DFT results

initially clean Si(100)-p(2×2) (asymmetric dimers) with 1.7 Br/nm² added, recoil ejection of Br from the surface, PKA: outermost Br with 1 Br–Si bond to the surface, direction: outward normal, cell: 1.18 nm², temperature: 0 K
functional: PBEsol on r²SCAN geometries
remark: the same calculation in r2SCAN missed its lab check on differences between elements' cohesive energies
frozen-atom removal energy (to take neutral Br far away with every atom frozen): 3.81 eV

initially clean W(110) with 4.7 F atoms added per nm², recoil ejection of WF2 from the surface, kick along the outward normal to the group WF2 as a whole with ligands that it shared with its neighbours, which has 10 W-W and 3 F-W bonds to the surface and whose W lies 1.52 Å below the highest atom, 0.85 nm² cell at 0 K
functional: PBEsol on r²SCAN geometries
remark: the same calculation in r2SCAN missed its lab check on differences between elements' cohesive energies
frozen-atom removal energy (to take neutral WF2 far away with every atom frozen): 13.88 eV

α-cristobalite SiO2(101) with 4.9 Si-H per nm², recoil ejection of Si from the surface, kick along the outward normal to the Si atom, which has 4 Si-O bonds to the surface and lies 2.36 Å below the highest atom, 1.63 nm² cell at 0 K
functional: r²SCAN+rVV10 on r²SCAN geometries
remark: not checked against measurements
frozen-atom removal energy (to take neutral Si far away with every atom frozen): 21.65 eV

pristine TiN(100) after an uptake of 16.8 O atoms nm⁻², recoil ejection of O from the surface, outward normal impulse on the oxygen atom, bound to the surface via 2 titanium neighbors and recessed 3.24 Å from the highest atom, 0.71 nm² simulation cell at 0 K
functional: r2SCAN meta-GGA
remark: not checked against measurements
frozen-atom removal energy (to take neutral O far away with every atom frozen): 8.65 eV

amorphous Al2O3 bearing F, in a rearranged configuration, recoil ejection of AlF from the surface, kick along the outward surface normal applied to AlF as a unit, bridging ligands included, 4 Al-O, 1 Al-F and 1 F-Al surface bonds, Al 2.99 Å beneath the topmost atom, 1.11 nm² supercell, T = 0 K
functional: r2SCAN meta-GGA
remark: not checked against measurements; a learned potential made the glass
frozen-atom removal energy (to take neutral AlF far away with every atom frozen): 13.43 eV

bare InP(110) slab, recoil ejection of P from the surface, outward normal impulse on the phosphorus atom, bound to the surface via 3 indium neighbors and recessed 0.01 Å from the highest atom, 1.47 nm² simulation cell at 0 K
functional: RPBE on r²SCAN geometries
remark: not checked against measurements
frozen-atom removal energy (to take neutral P far away with every atom frozen): 4.83 eV

initially clean Ge(100)-p(2×2) (asymmetric dimers) with 4.7 F/nm² added, recoil ejection of F from the surface, PKA: outermost F with 1 F–Ge bond to the surface, direction: outward normal, cell: 1.28 nm², temperature: 0 K
functional: r2SCAN meta-GGA
remark: this method missed its lab check on differences between elements' cohesive energies
frozen-atom removal energy (to take neutral F far away with every atom frozen): 4.70 eV

initially clean Mo(110) with 3.6 S atoms added per nm², recoil ejection of S from the surface, outward normal impulse on an outermost sulfur atom bound to the surface via 4 molybdenum neighbors, 0.84 nm² simulation cell at 0 K
functional: PBEsol on r²SCAN geometries
remark: the same calculation in r2SCAN missed its lab check on differences between elements' cohesive energies
frozen-atom removal energy (to take neutral S far away with every atom frozen): 7.01 eV

rearranged form of fluorinated wurtzite ZnO(10-10), with F, recoil ejection of O from the surface, outward normal impulse on the oxygen atom, bound to the surface via 3 zinc neighbors and recessed 1.73 Å from the highest atom, 1.34 nm² simulation cell at 0 K
functional: HSE06 on r²SCAN geometries
remark: not checked against measurements
frozen-atom removal energy (to take neutral O far away with every atom frozen): 6.41 eV

GaN(0001), with three F for every four top Ga atoms, recoil ejection of N from the surface, kick along the outward normal to the N atom, which has 4 N-Ga bonds to the surface and lies 2.34 Å below the highest atom, 1.05 nm² cell at 0 K
functional: r²SCAN+rVV10 on r²SCAN geometries
remark: not checked against measurements
frozen-atom removal energy (to take neutral N far away with every atom frozen): 8.82 eV

clean amorphous HfO2 after replacing O with 2 Cl at 0.8 nm⁻², recoil ejection of Hf from the surface, kick along the outward normal to Hf, 5 Hf-O and 1 Hf-Cl bonds to the surface, 1.50 Å below the highest atom, 1.19 nm² cell at 0 K
functional: r²SCAN+rVV10 on r²SCAN geometries
remark: not checked against measurements; a learned potential made the glass
frozen-atom removal energy (to take neutral Hf far away with every atom frozen): 24.22 eV

initially bare monoclinic ZrO2(-111), then modified (O replaced by 2 F: 0.8 per nm²), recoil ejection of ZrF from the surface, kick along the outward normal to the group ZrF as a whole with ligands that it shared with its neighbours, which has 5 Zr-O, 1 Zr-F and 1 F-Zr bonds to the surface and whose Zr lies 1.15 Å below the highest atom, 1.33 nm² cell at 0 K
functional: RPBE on r²SCAN geometries
remark: not checked against measurements
frozen-atom removal energy (to take neutral ZrF far away with every atom frozen): 18.62 eV

initially clean Al(100) with 12.6 F atoms added per nm², recoil ejection of Al from the surface, kick along the outward normal to the Al atom, which has 6 Al-F and 2 Al-Al bonds to the surface and lies 1.16 Å below the highest atom, 1.27 nm² cell at 0 K
functional: PBEsol on r²SCAN geometries
remark: the same calculation in r2SCAN missed its lab check on differences between elements' cohesive energies
frozen-atom removal energy (to take neutral Al far away with every atom frozen): 12.16 eV

initially bare Ru(0001), then modified (added O: 15.9 per nm²), recoil ejection of O from the surface, kick along the outward normal to the O atom, which has 3 O-Ru bonds to the surface and is outermost, 0.76 nm² cell at 0 K
functional: PBEsol on r²SCAN geometries
remark: the same calculation in r2SCAN missed its lab check on differences between elements' cohesive energies
frozen-atom removal energy (to take neutral O far away with every atom frozen): 5.30 eV

initially clean Cu(111) with 13.7 Cl atoms added per nm², recoil ejection of Cu from the surface, outward normal impulse on the copper atom, bound to the surface via 4 chlorine neighbors and recessed 1.10 Å from the highest atom, 0.66 nm² simulation cell at 0 K
functional: r2SCAN meta-GGA
remark: this method missed its lab check on differences between elements' cohesive energies
frozen-atom removal energy (to take neutral Cu far away with every atom frozen): 5.25 eV

NH2- and NH-bearing amorphous Si3N4 in reconstructed form, with HF added at 5.2 per nm², recoil ejection of SiF(NH2)2 from the surface, SiF(NH2)2 recoiling as a unit along the outward normal, bound to the surface by 1 Si–N bond, its Si initially 1.87 Å below the uppermost atom, 1.16 nm² supercell at 0 K
functional: r2SCAN meta-GGA
remark: not checked against measurements; a learned potential made the glass
frozen-atom removal energy (to take neutral SiF(NH2)2 far away with every atom frozen): 5.51 eV